Hf2SrBaO6 [I-42m], (1 0 0) slab, 11.7 Å film by GGA-PBE => average nearest-neighbor distance 2.152 angstrom, film thickness measured between the outermost atomic centers 10.82 angstrom, separation of the closest pair of atoms 1.942 angstrom
GeSb2Te4 [R3m], sheet, 2 layers by rev-vdW-DF2 => average nearest-neighbor distance 2.986 angstrom, thickness d from the bottommost to the topmost atom 24.99 angstrom, average spacing between neighboring layers 13.90 angstrom
ZrBeSi [P63/mmc], (11-20) surface, 3.7 Å film by GGA-PBEsol => average nearest-neighbor distance 2.340 angstrom, film thickness measured between the outermost atomic centers 2.009 angstrom, separation of the closest pair of atoms 2.204 angstrom
Al2CO [P-6m2], (11-20) slab, 6.9 Å film by GGA-PBEsol => average nearest-neighbor distance 1.925 angstrom, film thickness measured between the outermost atomic centers 5.573 angstrom, separation of the closest pair of atoms 1.879 angstrom
Hf3As2S3 [P-62m], (10-10) slab, 6.2 Å film by GGA-PBE => average nearest-neighbor distance 2.450 angstrom, film thickness measured between the outermost atomic centers 4.491 angstrom, separation of the closest pair of atoms 2.261 angstrom
GeSb2Se2Te2 [R3m], 2D slab, 2 layers by rev-vdW-DF2 => average nearest-neighbor distance 2.888 angstrom, thickness d from the bottommost to the topmost atom 23.50 angstrom, average spacing between neighboring layers 13.03 angstrom
ZnHgSeTe [R3m], (11-20) surface, 8.6 Å film by r²SCAN => average nearest-neighbor distance 2.547 angstrom, film thickness measured between the outermost atomic centers 7.583 angstrom, separation of the closest pair of atoms 2.425 angstrom
orthorhombic NiSi [Pnma], (0 0 1) slab, 8.4 Å film by GGA-PBE => average nearest-neighbor distance 2.283 angstrom, film thickness measured between the outermost atomic centers 7.127 angstrom, separation of the closest pair of atoms 2.260 angstrom